zinc-blende CdTe (F-43m), interstitial H next to interstitial H, charge 0 by DFT (r2SCAN) -> Bader charge of Cd (mean over 4 atoms 2.9 Å from the defect's centre) 0.61 e, Bader charge of Te (mean over 6 atoms 3.3 Å from the defect's centre) -0.59 e, Bader charge of Cd (mean over 7 atoms 5.4 Å from the defect's centre) 0.60 e, Bader charge of Te (one atom 5.7 Å from the defect's centre) -0.59 e
wurtzite GaN (P63mc), Cd on Ga's site next to Ge on Ga's site, charge 0, atom: Cd with 4 N at 2.17 to 2.22 Å, part of the defect by DFT (r2SCAN) -> Bader charge of Cd (ground state) 0.99 e